zinc-blende GaAs, Cu(i), q = +1 by hybrid DFT (HSE06) (remark: rough, as it relaxed to another structure than r2SCAN's; that move may be an artifact of one k-point) => Cu–As distance to the 4 nearest As neighbors 2.51 Å, radial force constant k_r between Cu and each of its 4 nearest As neighbours 2.3 eV/Å², Cu–Ga distance to the 6 nearest Ga neighbors 2.88 Å, radial force constant k_r between Cu and each of its 6 nearest Ga neighbours 0.8 eV/Å²
Ta2O5 glass, reaction Ta-O + NH3 → Ta-NH2 + H-O of one molecule with one Ta-O bond, typical-bond average, N = 3 by PBE0-D3(BJ) on r2SCAN+rVV10 geometries (remark: barely checked against measurements; a learned potential made the glass; probably about 0.2 eV too low, to judge by coupled cluster on molecules; the search is unsure in glasses with a metal; at some sites the attacked bond doesn't fully break; at some sites a higher saddle may lie on the way) => E_TS (vs. free gas + empty glass) 1.64 eV
NH/TiN(111) (1 ML, bulk-continuation N sites), surface N atom (bonded to H and 3 Ti, and to Hf of the adsorbate; 0.1 Å above the adsorbate-free surface's top heavy atom; one of 2 alike) beside the adsorbed product of the step N-H* + Hf(NMe2)4 → N-Hf(NMe2)3* + HNMe2, surface coverage 1.08 nm⁻² by r2SCAN ΔSCF on r2SCAN+rVV10 geometries (remark: its lab check passed, but had no case like this; an idealized termination; the product may have lower forms) => binding energy of the N 1s photoemission line (zero at the Fermi level, calibrated using one measured line) 396.92 eV, N 1s core-level shift with respect to the substrate line -0.30 eV, ΔBE_initial(N 1s) vs. substrate peak -0.81 eV, ΔBE_final(N 1s) vs. substrate peak 0.51 eV
low-density a-InGaZnO4 (ρ = 5.24 g/cm³), Ga atom (bonded to 4 O; 2.05 Å from the defect) at an O vacancy (charge +2; the missing O was bonded to 1 Ga and 3 Zn; nearest metals Zn at 1.8 Å, Ga at 2.0 Å, Zn at 2.8 Å, Zn at 2.8 Å and In at 3.5 Å) by DFT (r2SCAN) (remark: such values missed their lab check; a learned potential made the glass; includes a lasting rearrangement of the glass) => ⁷¹Ga NMR quadrupolar coupling parameter C_Q 15.0 MHz, quadrupolar asymmetry parameter η_Q 0.88